{"formula": "clean W(110) surface", "case": "W atom (in Cl4W; bonded to 4 Cl, and to 4 W of the surface) of reacted WCl6 (split into Cl4W (on W) and 2 × Cl (on W)), 0.88 nm⁻² coverage", "xc": "r2SCAN on r2SCAN+rVV10 geometries", "remark": "other products may be lower", "Bader charge on W in the ground state [e]": 0.93, "atoms-in-molecules (AIM) charge on W with the core vacancy present and its charge counted [e]": 0.53, "Bader electron gain ΔN of the adsorbate in response to core ionization (overestimates the transferred charge)": 1.24}
{"formula": "tantalum(III) nitride (TaN)", "sg": "P-62m", "case": "W at an interstitial site", "xc": "r²SCAN", "q_Bader(W) [e]": -0.18, "W site moment, m(W) [μ_B]": 0, "relaxation volume [Å3]": 22.4, "shortest tungsten-nitrogen distance [Å]": 2.15, "shortest tungsten-tantalum distance [Å]": 2.35}